First-principles data

Crystal	Space group	Theory	Remark	Density of states within about 0.4 eV of the Fermi level [states/eV per atom]
YIrGa	Pnma	hybrid DFT (HSE06)	-	0.489
Nb-Pt-Cu compound NbPtCu$_4$	F$\bar{4}$3m	DFT-PBEsol	doubtful: the average over energy may be far from the value at the Fermi level itself, and can even change the other way	0.489